With CAM-B3LYP, we obtain for the neutral Mo vacancy (site 1 of 2) in La<sub>3</sub>MoO<sub>6</sub> (R-3) (40-atom supercell) (remark: not the ground state) a calculated maximum gap around the Fermi energy of 4.976 eV, a calculated HOMO-LUMO energy gap ΔE<sub>HL</sub> of 4.976 eV, a total spin moment m<sub>s</sub> of the cell of 6 μB and a largest atomic spin magnetic moment of 1.834 μB.
Calculations on a Bi dopant on a Te site (next to 1 Cd, 1 Hg and 2 Mg) in Mg<sub>2</sub>CdHgTe<sub>4</sub> (Amm2) (substitution level 1/16) with r²SCAN+D3(BJ)-ATM (remark: doubtful) yield a total spin moment m<sub>s</sub> of the cell of 0.291 μB and a largest atomic spin magnetic moment of 0.061 μB.
With DFT-PBEsol, we obtain for Ag<sub>2</sub>HgGeSOTe<sub>2</sub> (P1) a mean separation ⟨d⟩ between oxygen and its 4 closest neighbors of 2.256 Å.
With PET-MAD-S 1.6 (machine-learned potential), we obtain for CaMg2CdTe2Se2 (I4/mmm) a V/N of 25.7 Å³ per atom.
With DFT-PBEsol, we obtain for Ni<sub>8</sub>InSn<sub>2</sub> (Immm) a compression modulus of 167 GPa.
Calculations on the (010) surface of TiNb2Mo3 (Cmm2) (9.0 Å film) with r²SCAN+D3(BJ)-ATM yield a density of states within about 0.2 eV of the Fermi energy of 1.126 states/eV per atom.
Calculations on the neutral Mo vacancy in RbLaMo<sub>2</sub>O<sub>8</sub> (P4/nnc) (24-atom supercell) with DFT-r2SCAN (remark: doubtful) yield a calculated maximum gap around the Fermi energy of 1.653 eV.
Calculations on Ti<sub>4</sub>NbMoSi<sub>2</sub> (Pm) with DFT-PBEsol yield a density of states within about 0.4 eV of the Fermi energy of 1.225 states/eV per atom and an excess enthalpy over a mechanical mixture of P-4m2 Nb<sub>5</sub>MoSi<sub>2</sub> and P-4m2 Ti<sub>5</sub>MoSi<sub>2</sub> of -1.756 meV atom⁻¹.
With SevenNet-0 (machine-learned potential), we obtain for Ba<sub>4</sub>In<sub>4</sub>As<sub>3</sub>P (Pm) an E<sub>f</sub> of -0.84 eV per atom.
With DFT-PBEsol, we obtain for Cs<sub>2</sub>PbCl<sub>2</sub>Br<sub>2</sub> (I4/mmm) a Θ<sub>D</sub> (elastic) of 124.9 K.
Calculations on a substitutional W impurity in fcc Ag (substitution level 1/27) with r²SCAN+SOC (remark: doubtful) yield an energy of substitution of 3.96 eV.
With DFT-PBEsol, we obtain for Ti<sub>2</sub>W<sub>2</sub>C<sub>3</sub>(0 0 1) surface (C2/m) (10.3 Å thick film) a surface energy of 3.01 J/m^2.